First-principles data

According to r2SCAN+rVV10, TlCeSe2 (space group R-3m, no. 166) has a gap slope with pressure of -15.2 meV/GPa, a theoretical gap slope with log volume of 0.63 eV, a theoretical least direct gap slope with log volume of 0.64 eV, a log moment slope with log volume of 0.07 and a hydrostatic bulk modulus of 41.5 GPa. According to r2SCAN+rVV10, C15H16O4S (space group P-1) has a gap slope with pressure of -68.2 meV/GPa, a theoretical gap slope with log volume of 0.74 eV, a theoretical least direct gap slope with log volume of 0.65 eV and a hydrostatic bulk modulus of 10.9 GPa.